Calculations on Ca2Sc4As3O2 in #139 with DFT-r2SCAN yield an E_form of -2.08 eV atom⁻¹.
Calculations on La2NiGaSi2 in #44 with DFT-r2SCAN yield an E_form of -0.79 eV atom⁻¹.